First-principles data

| formula | space group | system | method | remark | result |
|---|---|---|---|---|---|
| NbWS2Se2 | P-6m2, hexagonal | Ta at the Nb position, site fraction 1/4 | SCAN | - | electronic DOS in a window of about ±0.4 eV centered on the Fermi energy 0.361 states/eV per atom |
| Si7C6Ge | Cm, monoclinic | Al at the Si position (site 2 of 7), 7.14% Al doping | optB88-vdW | - | electronic DOS in a window of about ±0.4 eV centered on the Fermi energy 0.021 states/eV per atom |
| Sn4Bi2Se7 | C2/m, monoclinic | Sb at the Sn position (site 2 of 2), 12.5% Sb doping | DFT-LDA | - | electronic DOS in a window of about ±0.4 eV centered on the Fermi energy 0.186 states/eV per atom |
| TaRuCo2 | P4/mmm | Pd substituting for Ru, 25% Pd | DFT (PBEsol) | - | electronic DOS in a window of about ±0.4 eV centered on the Fermi energy 1.004 states/eV per atom |
| Cu4SnN4 | P-43m, cubic | - | DFT (PBE) | - | electronic DOS in a window of about ±0.4 eV centered on the Fermi energy 0.741 states/eV per atom |
| rhombohedral Cr2Se3 | R-3 | Sn substituting for Cr (site 1 of 3), 25% Sn | DFT (PBEsol) | - | electronic DOS in a window of about ±0.4 eV centered on the Fermi energy 0.315 states/eV per atom; spin polarization P close to the Fermi level 47.06 %; total spin moment per cell 8.694 μB; largest local spin magnetic moment μ_spin 2.818 μB |
| L12 Pt3Fe | Pm-3m | Ru substituting for Fe, 25% Ru | TPSS | not the ground state | electronic DOS in a window of about ±0.4 eV centered on the Fermi energy 1.180 states/eV per atom; spin polarization P close to the Fermi level -21.38 %; total spin moment per cell 14.18 μB; largest local spin magnetic moment μ_spin 3.215 μB |
| Nb2CS2 | R-3m, rhombohedral | Ta at the Nb position, 12.5% Ta doping | DFT (PBE) | - | electronic DOS in a window of about ±0.4 eV centered on the Fermi energy 0.284 states/eV per atom |
| TaNbN2 | Amm2, orthorhombic | neutral N vacancy defect, +3% biaxial strain in the (11-20) plane, 32-atom supercell | r2SCAN meta-GGA | - | electronic DOS in a window of about ±0.4 eV centered on the Fermi energy 0.221 states/eV per atom |
| Fe7Pd | Im-3m | - | DFT (PBE) | - | electronic DOS in a window of about ±0.4 eV centered on the Fermi energy 0.842 states/eV per atom; spin polarization P close to the Fermi level -33.26 %; largest local spin magnetic moment μ_spin 2.685 μB |
| CoPtAl2 | P4/mmm, tetragonal | Ag at the Pt position, site fraction 1/8 | DFT (PBE) | - | electronic DOS in a window of about ±0.4 eV centered on the Fermi energy 0.379 states/eV per atom; spin polarization P close to the Fermi level 3.61 %; total spin moment per cell 6.152 μB; largest local spin magnetic moment μ_spin 0.836 μB |
| FeSb3 | Im-3, cubic | Bi at the Sb position, site fraction 1/24 | DFT (PBEsol) | - | electronic DOS in a window of about ±0.4 eV centered on the Fermi energy 0.751 states/eV per atom; spin polarization P close to the Fermi level -64.80 %; total spin moment per cell 7.716 μB; largest local spin magnetic moment μ_spin 1.004 μB |